Computed values

Y₄Zn₃Al in Pmmm, zirconium-for-yttrium substitution (Zr_Y) (next to 2 Al and 6 Zn), 1/16 substitution
functional: r2SCAN
density of states within about 0.4 eV of the Fermi level: 0.678 states/eV per atom

SrYAuSe3 in Cmcm
functional: MS1
remark: doubtful: it includes the strain energy of another functional's geometry
energy of formation: -1.6 eV/atom

GeSi13 in C2, neutral Si vacancy (site 5 of 7), 56-atom cell, Ge-rich
functional: HSE06
remark: doubtful: it includes the strain energy of another functional's geometry
defect formation energy: 4.6 eV

zinc orthosilicate phase II, ruthenium-for-zinc substitution (Ru_Zn), 1/16 substitution
functional: AM05
remark: doubtful: it includes the strain energy of another functional's geometry
substitution energy: 5.4 eV